Calculated properties

crystal  case  theory  result
gaseous BH3(AsH3)⁻  doublet, in loosely held pieces, anion of: (arsine)trihydridoboron  ωB97X-D3(BJ)  B Hirshfeld charge -0.24 e; Hirshfeld spin on B 0.14
gaseous B(iPr)Cl2  name: dichloro(isopropyl)borane  ωB97X-D3(BJ)  B Hirshfeld charge 0.17 e; isopropyl Hirshfeld charge -0.03 e; Hirshfeld charge on each Cl atom -0.08 e